| Compound | Space group | System | Method | Remark | Result |
|---|---|---|---|---|---|
| tetragonal Sr₂CdMoO₆ | I4/m, #87 | - | DFT-r2SCAN | - | cell volume per atom 14 A^3/atom |
| trigonal In₃Al₃PAs₅ | P3m1, #156 | - | DFT-r2SCAN | - | lowest zone-centre optic mode frequency (negative when imaginary) 34.50 cm-1; mean κ_lat (T = 300 K) 21.70 W m-1 K-1; phonon thermal conductivity perpendicular to the c-axis at 300 K 25.84 W m-1 K-1; average lattice thermal conductivity of the isotopically pure crystal at 300 K 21.74 W m-1 K-1 |
| trigonal Cd₅HgSe₃Te₃ | P3m1, #156 | - | PET-MAD-S 1.6+D3(BJ) (machine-learned potential) | - | Voigt–Reuss–Hill shear modulus 10.22 GPa; E_VRH 28.43 GPa; C11 59.22 GPa; C12 36.80 GPa; C13 31.68 GPa; C33 72.72 GPa |
| Al2SbAs | P4/mmm | - | DFT-PBEsol | - | electronic DOS in a window of about ±0.4 eV centered on the Fermi energy 0.446 states/eV per atom; highest Γ-point phonon frequency of the simulation cell 278.9 cm-1 |
| orthorhombic MgCd₂Se₃ | Cmc2₁, #36 | -1% biaxial strain parallel to (001) | DFT-r2SCAN | - | lowest zone-centre optic mode frequency (negative when imaginary) 37.57 cm-1 |
| orthorhombic ordered Ta₀.₅Nb₀.₅As₀.₅P₀.₅ | Pmm2, #25 | - | HSE12s | - | calculated energy gap 0.0 eV |
| TiW3 | P4/nmm | - | DFT (LDA) | - | electronic DOS in a window of about ±0.2 eV centered on the Fermi energy 0.973 states/eV per atom |
| cubic ScCu₅ | F-43m, #216 | - | SevenNet-0 (machine-learned potential) | - | lowest zone-centre optic mode frequency (negative when imaginary) 67.60 cm-1 |
| tetragonal SnCSi₆ | P-42m, #111 | - | DFT-PBEsol | - | Voigt–Reuss–Hill shear modulus 45.12 GPa; E_VRH 117.0 GPa; C11 147.5 GPa; C12 77.28 GPa; C13 70.83 GPa; C33 134.3 GPa |
| MgSc2GeO6 | R-3 | - | HLE16 | - | average electron effective mass 1.54 m_e |
| orthorhombic WCrO₄ | Immm, #71 | - | DFT-r2SCAN | - | E_f -2.3 eV atom⁻¹ |
| rhombohedral InSnSb₂ | R-3m, #166 | - | AM05 | without LO-TO splitting | highest Γ-point phonon frequency 127 cm-1 |
| rhombohedral SrNiF₆ | R-3m, #166 | under an applied pressure of 12 GPa | DFT-HSE06 | - | ΔV/V_0 -12.99 % |
| hexagonal Ba₂LiAuAs₂ | P-6m2, #187 | -2% biaxial strain parallel to (10-10) | HISS+SOC | - | E(ε) − E(0) 7.406 meV per atom; mean in-plane stress σ_∥ (positive = tensile) -2.283 GPa |
| B2 CoGa | Pm-3m | - | vdW-DF3-opt2 | - | electronic DOS in a window of about ±0.4 eV centered on the Fermi energy 0.624 states/eV per atom |
| orthorhombic LaAgPt₂Zn₂ | Cccm, #66 | - | PET-OMAD-S (machine-learned potential) | - | cell volume per atom 18 A^3/atom |
| trigonal BaLaCu₂Ge₂ | P-3m1, #164 | - | DFT-PBEsol | - | lowest zone-centre optic mode frequency (negative when imaginary) 63.44 cm-1; basal-plane ρ_e-ph at 300 K 29.41 μΩ·cm; c-axis electron-phonon resistivity at 300 K 209.6 μΩ·cm; λ_ep 0.363; electronic mean free path ℓ at 300 K 5.948 nm |
| Ca2LaNbO6 | R3 | +1% biaxial strain in the (0001) plane | DFT-r2SCAN | - | E(ε) − E(0) 2.230 meV per atom; mean in-plane stress σ_∥ (positive = tensile) 2.460 GPa |
| CrNi2Ag | P4/mmm | - | DFT-PBEsol | - | B_0 199 GPa |
| hexagonal Al₂C | P6₃/mmc, #194 | - | rVV10 | - | E_f 0.0 eV atom⁻¹ |
| orthorhombic TaNbCN | Pmm2, #25 | - | DFT-r2SCAN | - | density ρ 11.17 g/cc; mean nearest-neighbour distance 2.228 angstrom; length of lattice vector a 2.865 angstrom; unit cell dimension b 2.996 angstrom; lattice parameter c 5.194 angstrom; mean distance between the niobium site and the 6 closest atoms 2.263 angstrom |
| cubic MgCuP | F-43m, #216 | - | r2SCANh | - | calculated minimum direct band gap 1.779 eV |
| tetragonal Na₃BiSe₄ | I-42m, #121 | - | TASK | - | direction-averaged hole mass m_h (harmonic mean) 1.944 m_e |
| AuLi | P213 | - | vdW-DF-cx | - | cell volume per atom 15 A^3/atom |